## chalcopyrite magnesium silicon diphosphide
r2SCAN+rVV10 results
theoretical band gap: 1.54 eV
lab value: band gap 2.03 eV (chalcopyrite, 298 K, pseudodirect, E perpendicular to c, photoconductivity)

## (111) L12 MnNi3 surface, 6.1 Å thick film
DFT (LDA) results
electron work function: 4.96 eV

## trigonal LaY2LuO6 (No. 156), Sn_Lu defect, substituted fraction x = 1/4
B3LYP results
theoretical HOMO-LUMO gap: 1.422 eV

## Ge3N4 (I-43d), Hf substituting for Ge, 1 in 12
DFT-PBE results
remark: doubtful: it includes the strain energy of another functional's geometry
substitution energy E_sub: -3.54 eV

## TaSTe (R3m), sheet, 2 layers
DFT-r2SCAN results
remark: doubtful
electron work function: 4.21 eV

## MnP-type PdSi (Pnma), (001) surface, 9.1 Å film
optB88-vdW results
density of states N(E) averaged over approximately EF ± 0.2 eV: 0.479 states/eV per atom

## In2GaAlAs4 (R3m), Si substituting for Ga, 1 in 4
MACE-MPA-0+D3(BJ) (machine-learned potential) results
substitution energy E_sub: 1.07 eV

## Ge2Sc2SeTe4 (Cm), Sn substituting for Sc (next to 2 Se and 4 Te), 1 in 8
DFT-r2SCAN results
substitution energy E_sub: 3.18 eV

## TiTaAlC (P63mc)
PET-MAD-S 1.6 (machine-learned potential) results
mean atomic volume: 13.9 Å^3/atom

## monoclinic Ge11AsSi4 (No. 8), near pair
DFT-PBEsol results
remark: doubtful
E(pair) − E(isolated defects): 0.020 eV

## (11-20) LiNbO3-type lithium metatantalate surface, 7.7 Å thick film
DFT-PBE results
theoretical Eg (direct): 3.158 eV
lab value: bulk LiTaO3 (R3c): smallest direct gap 4.9 eV (298 K)

## (110) L10 NiPt surface, 11.5 Å thick film
DFT (LDA) results
electron work function: 5.35 eV